| formula | symmetry | system | method | remark | result |
|---|---|---|---|---|---|
| trirutile VTa2O6 | - | - | PBEsol | - | K_0 215 GPa |
| ZrCu4Ag | F-43m | - | r²SCAN | - | volume 13.9 Å³/atom |
| Zr4BN3 | Cmcm, #63 | - | r2SCAN+rVV10 | - | formation energy per atom -1.71 eV atom⁻¹ |
| ZnNi6Mn(201) | P4/mmm, #123 | - | r²SCAN | - | work function 4.75 eV |
| Zr7Ta8CrC16 | P-1 | - | PBEsol | - | K_0 284 GPa |
| Al2SrAs2O7(10-11) | R32, #155 | - | r²SCAN | may be polar | specific surface energy 1.33 J/m^2 |
| Sn4AuCs3 | Pmmn, #59 | - | r²SCAN | - | formation energy per atom -0.43 eV atom⁻¹ |
| Zn2Eu2As3(10-1) | C2/m, #12 | - | r²SCAN | on (10−1), N next to Eu, H to As and Eu | r²SCAN barrier height ΔE‡ for dissociating adsorbed NH3 1.25 eV; E_a(NH3(g) dissociative adsorption, r2SCAN) 0.42 eV; E_TS(NH3 dissociation, r²SCAN) 0.42 eV |
| antiperovskite GaCr3N(310) | Pm-3m, #221 | no spin | PBEsol | - | work function 4.50 eV |
| Au2Y3Ca | Pmc2_1, #26 | - | r²SCAN | - | formation energy per atom -0.68 eV atom⁻¹ |
| ZnHgO2 | R-3m, #166 | - | r²SCAN | - | net spin moment 0.00 μB/atom |
| ReHgO4 | P2_1/c, #14 | - | HSE06 | - | theoretical lowest direct bandgap 3.60 eV; theoretical E_g^SOC 3.58 eV |